Computed values

According to HSE06 hybrid DFT, Y5AsSe4 [Immm] (on the lattice of Sc5AsSe4) has an average DOS within approximately ±0.2 eV of the Fermi level of 0.317 states/eV per atom. According to DFT-LDA, Sn4P5N3 [R3] (remark: doubtful: it includes the strain energy of another functional's geometry) has a formation energy from the elements of -0.01 eV/atom. According to r2SCAN meta-GGA, HP-clinoenstatite magnesium metasilicate (-1% biaxial strain in the (100) plane) has a CBM effective mass of 0.42 mₑ. According to DFT-LDA, AgLiZnGeTe4 [I-4] (remark: doubtful: it includes the strain energy of another functional's geometry) has a formation energy from the elements of -0.19 eV/atom. According to optB88-vdW, B2 WMo [Pm-3m] (-1% biaxial strain in the (001) plane) (remark: without LO-TO splitting) has a highest Γ-point phonon frequency of 179 cm^-1. According to PBEsol+D3(BJ), C22H24S2 [P-1] (at 2 GPa) (remark: doubtful) has a reciprocal of the direction-averaged inverse hole effective mass of 2.335 mₑ. According to DFT (PBEsol), Cu4FeAl5 [P4/mmm] has a crystallographic density Dx of 5.876 g/cc, an average nearest-neighbor distance ⟨dNN⟩ of 2.518 Å, an a-axis length of 2.942 Å, a lattice constant c of 14.53 Å and an avg. NN distance at the Cu site (12 neighbors) of 2.680 Å. At the rev-vdW-DF2 level, AgCoCl3 [Cmc21] (remark: doubtful) shows a reciprocal of the direction-averaged inverse hole effective mass of 2.915 mₑ. At the r2SCAN meta-GGA level, Sc3VFe4 [R-3m] (remark: doubtful) shows a formation energy from the elements of 0.05 eV/atom. According to HSE06 hybrid DFT, NpNi2Ge2 [I4/mmm] has an average DOS within approximately ±0.4 eV of the Fermi level of 0.629 states/eV per atom. According to HSE06 hybrid DFT, Cr2GaN [R3m] has a net magnetic moment μ of 1.31 μB per atom. At the PET-OMAD-S (machine-learned potential) level, Mg2CdHg2Te5 [C222_1] shows a volume of 34.0 Å^3/atom.